Calculated properties

## Si5GeN8 (R-3m)
GGA-PBEsol results
formation energy from the elements: -0.97 eV atom⁻¹

## Ga2PAs, (100) film, about 8 Å thick ({11-20} on the underlying hexagonal axes)
GGA-PBE results
calculated energy band gap: 1.57 eV

## Pt2Bi3Sb (R-3, #148)
optB88-vdW results
remark: doubtful: it includes the strain energy of another functional's geometry
formation energy from the elements: -0.25 eV atom⁻¹

## ordered In0.5Ga0.5Se0.5Te0.5 (Cm, #8), nanosheet, 2 layers
LDA results
cleavage energy: 0.19 J m⁻²

## NaScHgCd(110) surface (P4mm, #99), 4.9 Å film
GGA-PBEsol results
surface energy γ: 0.72 J m⁻²

## In4Ga3AlN8 (P-4), neutral Al-on-In antisite (site 1 of 3), 32-atom cell
HSE06@PBE results
calculated max. energy gap near EF: 1.614 eV
calculated highest occupied to lowest unoccupied eigenvalue gap: 1.614 eV

## ReO3-type tungsten trioxide, O-site H (HO), 1 in 24
GGA-PBEsol results
calculated max. energy gap near EF: 0.637 eV
calculated highest occupied to lowest unoccupied eigenvalue gap: 0.000 eV
lab value: WO3 (P21/c): band gap = 2.7 eV (n-type)

## Fe3Pt2Pd3Ni4 (P2/m, #10)
LDA results
density of states N(E) averaged over approximately EF ± 0.4 eV: 0.960 states/eV per atom
spin polarisation of the electronic states near the Fermi level: -52.34 %
largest atomic spin magnetic moment: 3.055 μ_B

## Mg2ZnO3 (P-3m1, #164), O-site N (NO) (next to 1 Mg and 4 Zn), 16.7% N
GGA-PBEsol results
remark: doubtful: the moment doesn't fit the electron count, so bands are partly filled on this k-mesh
net magnetic moment of the simulation cell (spin only): 0.747 μ_B
largest atomic spin magnetic moment: 0.344 μ_B

## LiSbSeS (Cc, #9)
PET-OMat-S (machine-learned potential) results
elastic Debye temperature θD: 206.2 K

## CdSnO3 (R32)
GGA-PBE results
a-axis length: 5.652 Å
unit-cell edge length c: 14.63 Å
mass density: 6.871 g/cm³
average distance from each atom to its closest neighbor: 2.139 Å
average distance d_avg from Sn to the 6 nearest atoms: 2.125 Å
lab value: CdSnO3 (perovskite type, Pnma): density = 7.615 g/cm³ (X-ray cell volume)

## ordered W0.5Mo0.5O3 (P4mm, #99)
GGA-PBEsol results
cell volume per atom: 13.9 A^3/atom